PET-OMAD-S (machine-learned potential) predicts that the (110) face of AlInZr2 in P4/mmm (slab thickness = 8.6 Å) has a surface energy of 1.51 J/m2. GGA-PBEsol predicts that the (100) face of CeOBiS2 in P4/nmm (slab thickness = 6.0 Å) has a net magnetic moment of 0.08 μB/atom. r2SCAN+rVV10 predicts that Co substituting for Si in K2NiF4-type Ca2SiO4 in I4/mmm (1 in 5) has a net spin moment of the cell of 5 μB and a largest spin moment on one atom of 3.155 μB. HSE predicts that the point defect Ru_Nb (6-fold site) in hexagonal perovskite Nb4Ba5O15 (1-in-4 replacement) has a calculated gap between filled and empty levels of 2.399 eV, a net spin moment of the cell of 3 μB and a largest spin moment on one atom of 2.079 μB. HSE gives the point defect Be_Ge in chalcopyrite zinc germanium phosphide (1-in-10 replacement) a substitution energy of 1.67 eV. GGA-PBEsol gives the (100) face of CuAuSrGe2 in I-4m2 (slab thickness = 10.9 Å) a work function of 3.99 eV. GGA-PBEsol gives the point defect Pb_Sc in delafossite CuScO2 in R-3m (1-in-13 replacement) a net spin moment of the cell of 0.999 μB and a largest spin moment on one atom of 0.122 μB. PET-MAD-S 1.6 (machine-learned potential) gives Ti2ZrTe4 in C2/m a bulk modulus of 52 GPa. GGA-PBEsol predicts that the point defect Ag_Bi in A15 BiNb3 (1-in-8 replacement) has a substitution energy of 1.57 eV. r2SCAN50 predicts that the point defect Nb_V (site 2 of 2) in V2Ta2SrO11 in Cm (1-in-4 replacement) has a calculated widest gap near the Fermi level of 7.683 eV and a calculated gap between filled and empty levels of 7.683 eV. HSE gives the neutral point defect Va_O in FeLaCa2O6 in R-3 (pure-element reservoirs, 40-atom supercell) (remark: not the ground state; doubtful: it includes the strain energy of another functional's geometry) a formation energy of 0.53 eV. As measured, WSe2 (P63/mmc) has a Young's modulus of 258.6 GPa (monolayer). GFN1-xTB (tight binding) predicts that 3R-WSe2 in R3m (remark: doubtful: it relaxed to a cell whose proportions differ from the given one's by over 8%) has a shear modulus (Hill average) of 39.67 GPa, a Young's modulus (Hill average) of 95.66 GPa, an elastic constant C11 of 183.2 GPa, an elastic constant C12 of 25.23 GPa, an elastic constant C13 of 13.93 GPa and an elastic constant C33 of 68.46 GPa.